First-principles data

an isolated pair of neutral Hg and Tl atoms (lowest electronic state found, classical scattering by the repulsive part of the potential, by centre-of-mass energy) was studied in scalar-relativistic ωB97M-V (remark: not checked against measurements), where its MTCS at 100 eV equals 6.32 Å², its MTCS at 300 eV equals 4.19 Å², its MTCS at 1000 eV equals 2.45 Å² and its MTCS at 3000 eV equals 1.41 Å². Within scalar-relativistic MP2, the Na–Hf pair (neutral atoms, isolated) (lowest state found, classical two-body scattering using the repulsive portion of V(R), COM collision energy) (remark: not checked against measurements; less sure, as one determinant describes the pair poorly) is found to have a MTCS at 100 eV of 3.57 Å², a MTCS at 300 eV of 2.05 Å², a MTCS at 1000 eV of 1.07 Å² and a MTCS at 3000 eV of 0.534 Å².